Relaxed structures from a DFT study of Ge on Al's site next to interstitial H in AlN (P63mc)

They can include metastable forms, forms that only their symmetry keeps from distorting, and reference structures, such as a clean host or a free molecule. Many lattices were held, and may come from another functional. Learned potentials proposed many of the starting structures, and made any amorphous part.

A supercell with the defect (79 Al, 1 Ge, 1 H and 80 N atoms, charge -1, net moment 1 μB), relaxed in HSE06:
161
Lattice="-12.4285 0 0 6.2142 -5.3817 9.9579 -1.5536 13.4542 0" pbc="T T T"
Al -12.431 1.785 0.007
Al -9.32 1.789 0
Al -1.555 4.482 0.002
Al -12.428 7.155 0.02
Al -9.325 7.176 0.001
Al -6.216 7.178 0
Al -3.106 7.175 0.001
Al -10.881 9.868 0.024
Al -7.771 9.869 0
Al -4.651 9.873 0.004
Al -9.306 12.564 0.023
Al -6.214 12.556 0.005
Al -1.545 9.836 0.08
Al -12.402 12.562 0.079
Al -3.129 12.569 0.05
N -7.757 -0.89 1.926
N -4.663 -0.896 1.91
N -9.32 1.79 1.9
N -6.214 1.791 1.896
N -3.111 1.795 1.902
N -0.001 1.791 1.911
N -10.881 4.478 1.891
N -7.77 4.485 1.897
N -4.66 4.482 1.888
N -1.554 4.484 1.901
N -9.327 7.176 1.898
N -6.218 7.178 1.898
N -3.109 7.172 1.9
N -0.004 7.16 1.919
N -10.878 9.866 1.923
N -7.771 9.872 1.895
N -4.654 9.869 1.905
N -10.853 -0.883 1.968
N -1.58 -0.882 1.952
N -1.557 9.833 1.969
Al -10.872 0.907 2.517
Al -7.765 0.903 2.503
Al -4.663 0.899 2.497
Al -1.56 0.906 2.51
Al -9.33 3.584 2.474
Al -6.211 3.586 2.476
Al -3.107 3.587 2.484
Al -0.002 3.588 2.494
Al -10.878 6.269 2.489
Al -7.774 6.282 2.486
Al -4.661 6.274 2.477
Al -1.56 6.276 2.504
Al -9.32 8.973 2.49
Al -6.217 8.98 2.476
Al -3.118 8.955 2.521
Al 0.007 8.953 2.519
Al -10.861 11.66 2.518
Al -7.765 11.662 2.502
Al -4.67 11.661 2.513
Al -1.558 11.659 2.476
N -9.316 -1.793 4.414
N -6.215 -1.786 4.402
N -3.115 -1.793 4.409
N -0.004 -1.798 4.395
N -7.767 0.908 4.404
N -4.664 0.903 4.399
N -1.554 0.902 4.407
N 1.55 0.903 4.411
N -9.343 3.578 4.359
N -6.207 3.588 4.361
N -3.098 3.581 4.375
N -0.004 3.588 4.394
N -7.777 6.282 4.38
N -4.662 6.27 4.362
N -1.565 6.278 4.402
N 1.54 6.266 4.374
N -9.318 8.985 4.375
N -6.22 8.994 4.362
N -3.122 8.958 4.417
N 0.004 8.962 4.416
Al -7.781 4.468 4.926
Al -6.21 7.194 4.929
Al -7.767 -0.888 4.992
Al -4.665 -0.891 4.993
Al -1.553 -0.898 4.98
Al 1.549 -0.9 4.98
Al -9.323 1.8 4.991
Al -6.214 1.813 5.002
Al -3.109 1.797 4.987
Al -0.003 1.799 4.992
Al -4.654 4.479 4.96
Al -1.557 4.484 4.985
Al 1.552 4.485 4.979
Al -9.344 7.186 4.977
Al -3.129 7.161 5.01
Al -0.002 7.166 4.998
Al -7.772 9.868 4.981
Al -4.671 9.865 4.995
Al -1.559 9.859 4.984
Al 1.559 9.861 5
N -7.807 4.335 6.776
N -4.605 4.449 6.832
N -6.115 7.283 6.78
N 2.95 7.265 6.81
N -6.224 -3.577 6.884
N -3.104 -3.565 6.892
N -0.012 -3.596 6.886
N 3.089 -3.556 6.896
N -7.768 -0.883 6.891
N -4.664 -0.891 6.892
N -1.552 -0.894 6.884
N 1.541 -0.896 6.884
N -6.204 1.812 6.9
N -3.101 1.783 6.886
N -0.003 1.797 6.891
N 3.091 1.775 6.89
N -1.548 4.477 6.887
N 1.546 4.485 6.883
N -3.132 7.152 6.906
N -0.04 7.167 6.894
Al -6.22 -1.788 7.473
Al -3.105 -1.783 7.472
Al -0.006 -1.803 7.467
Al 3.101 -1.777 7.471
Al -7.76 0.917 7.474
Al -4.665 0.907 7.477
Al -1.552 0.895 7.471
Al 1.544 0.891 7.472
Al -3.096 3.578 7.466
Al 0.001 3.592 7.475
Al 3.087 3.57 7.467
Al -6.2 3.654 7.503
Al -4.719 6.231 7.505
Al -1.578 6.274 7.48
Al 1.539 6.294 7.467
Al -6.214 8.997 7.468
Al -3.121 8.951 7.471
Al -0.004 8.965 7.466
Al 3.086 8.973 7.468
Ge -7.597 6.176 7.556
H -6.246 5.398 8.122
N -4.661 -4.494 9.378
N -1.552 -4.483 9.376
N 1.552 -4.485 9.373
N 4.656 -4.484 9.38
N -6.217 -1.8 9.374
N -3.107 -1.795 9.374
N -0.002 -1.794 9.37
N 3.105 -1.79 9.373
N -4.658 0.888 9.377
N -1.555 0.898 9.372
N 1.55 0.899 9.373
N 4.658 0.892 9.376
N -6.214 3.551 9.427
N -3.111 3.588 9.373
N 0.004 3.592 9.377
N 3.116 3.59 9.375
N -4.632 6.294 9.43
N -1.55 6.279 9.382
N 1.553 6.282 9.378
N 4.653 6.28 9.645
Al 0 -3.589 9.955
Al 3.104 -3.587 9.957
Al -4.663 -0.904 9.955
Al -1.555 -0.897 9.957
Al 1.552 -0.897 9.953
